Calculated properties

| compound | space group | case | method | remark | Hf-177 isotropic HFCC [MHz] | axial part (A∥ − A_iso)/2 of the ¹⁷⁷Hf hyperfine tensor [MHz] |
|---|---|---|---|---|---|---|
| monoclinic HfO₂ | P2₁/c, No. 14 | S–Ti complex (SO–TiHf), charge +1, spin 1/2, on the O site with 3 Hf at a mean 2.08 Å, about C1 symmetry, nucleus: Hf with 6 O at 2.07 to 2.19 Å and 1 S at 2.49 Å, 2.49 Å from the atom with the most spin | HSE | this charge is never the stable one; the isotropic part lacks core polarization | -11.8 | -0.70 |